{"formula": "loss of one H atom from adsorbed Si2H6 to the Mo(110) surface, leaving SiH3SiH2* and H*, at a (CH3)3CN precoverage of 1.7 per nm²", "case": "supercell area of 1.75 nm²", "xc": "harmonic transition-state theory on optB88-vdW//rev-vdW-DF2", "remark": "the same calculation in rev-vdW-DF2 missed its lab check on clean surfaces' barriers; the saddle is mainly another motion than the bond's breaking", "log10 of the backward rate constant in s⁻¹ (300 °C, per site at unit coverages)": -11.7, "log10 of the reaction probability per collision from the gas (300 °C, if the layer doesn't block it)": -0.8}
{"formula": "splitting of chemisorbed HCN into adsorbed CN and a hydrogen adatom on Si-terminated MoSi2(112) with the tetragonal structure", "xc": "harmonic transition-state theory on rev-vdW-DF2", "remark": "this method missed its lab check on barriers", "log10 of the backward rate constant in s⁻¹ (300 °C, per site at unit coverages)": 2.3, "log10 of the reaction probability per collision from the gas (300 °C)": -0.5}
{"formula": "dissociation of Si(CH3)3(OC(CH3)(CHC(CH3)(O)))* into acac* and Si(CH3)3* on the Ru(0001) surface", "case": "acac: acetylacetonate", "xc": "harmonic transition-state theory on RPBE//rev-vdW-DF2", "log10 of the backward rate constant in s⁻¹ (300 °C, per site at unit coverages)": 1.3, "log10 of the reaction probability per collision from the gas (300 °C)": -21.9}
{"formula": "loss of one H atom from adsorbed AlHCl2 to the Al/Co-terminated CoAl(110) surface, leaving AlCl2* and H*", "xc": "harmonic transition-state theory on RPBE//rev-vdW-DF2", "log10 of the backward rate constant in s⁻¹ (300 °C, per site at unit coverages)": 12.1, "log10 of the reaction probability per collision from the gas (300 °C)": 0.0}